Simulation summary

According to HSE06@PBE, tetragonal Na4Ag4SeSTe2 (space group #107) (+1.2% (001) biaxial strain) has a calculated bandgap of 0.94 eV.

According to SevenNet-l3i5 (machine-learned potential), cubic BaLaFe2O6 (space group #225) (uniaxial strain ∥ [111]: -1%) has a ΔE vs. the undeformed cell of 0.762 meV/atom and a σ (uniaxial, tension positive) of -1.944 GPa.

At the PBEsol level, TaIrCo2 (space group P4/mmm) shows a lowest q = 0 optical phonon frequency ν_opt (minus sign if imaginary) of 127.0 cm^-1.

According to LDA, trigonal Ag2Sn3 (space group #164) (uniaxial strain ∥ [11-20]: -3%) has a mean density of states in a window of roughly ±0.2 eV centred on E_F of 0.446 states/eV per atom.

At the SCAN level, orthorhombic GaAlPSb (space group #25) shows a calculated bandgap of 0.46 eV.

According to PBEsol, monoclinic PtPdTe4 (space group #12) (+1.6% (001) biaxial strain) has a mean density of states in a window of roughly ±0.2 eV centred on E_F of 0.459 states/eV per atom, a ΔE vs. the undeformed cell of 3.651 meV/atom and a mean in-plane stress (negative in compression) of 1.463 GPa.

At the PBEsol level, orthorhombic WMoN2 (space group #44) (uniaxial strain ∥ [010]: -2.4%) shows a mean density of states in a window of roughly ±0.4 eV centred on E_F of 0.530 states/eV per atom.

According to GLLB-SC, trigonal In3AlP3As (space group #156) (uniaxial strain ∥ [0001]: -0.75%) has a calculated bandgap of 1.43 eV.

According to PBE, NbZr4N5 (space group Immm) has a mean density of states in a window of roughly ±0.2 eV centred on E_F of 0.372 states/eV per atom.

According to optB88-vdW, tetragonal Li2BiVO6 (space group #83) (P = 6 GPa) has a V/N of 11.3 Å³ per atom.

According to PBE, rhombohedral Lu2O3 (space group #148) has a VRH shear modulus G of 70.00 GPa, a VRH Young's modulus of 176.1 GPa, a C11 of 266.1 GPa, a C12 of 99.07 GPa, a C13 of 59.83 GPa and a C33 of 164.7 GPa. Experimentally, Lu2O3 (Ia-3) has a Young's modulus of 178 GPa (ceramic). Experimentally, Lu2O3 (Mn2O3 type, Ia-3) has a shear modulus of 69.31 GPa (polycrystal, 293 K, 96% dense, resonance).

According to PBE, MnZnTiO4 (space group Imma) (+0.75% uniaxial strain along [001]) has a maximum first-shell O–neighbour separation r_max of 2.259 Å and an average lateral strain of -0.270 %.

According to r2SCAN, cubic Cu2NiSn (space group #216) (P = 15 GPa) has a mean density of states in a window of roughly ±0.2 eV centred on E_F of 0.335 states/eV per atom and a Fermi-surface average of v_F of 9.447 10⁵ m/s.

At the MACE-MPA-0 (machine-learned potential) level, tetragonal Al3InN4 (space group #139) shows a lowest q = 0 optical phonon frequency ν_opt (minus sign if imaginary) of 90.67 cm^-1.

According to rSCAN, orthorhombic Ta3Nb2N5 (space group #38) (remark: doubtful: it includes the strain energy of another functional's geometry) has a formation enthalpy of -1.39 eV/atom.

At the PBE+U level, monoclinic TlMnGe2O6 (space group #15) shows a lattice constant a of 11.28 Å, a unit-cell edge length b of 9.331 Å, a c of 5.472 Å and an interaxial angle β in the conventional cell of 106.7 degrees.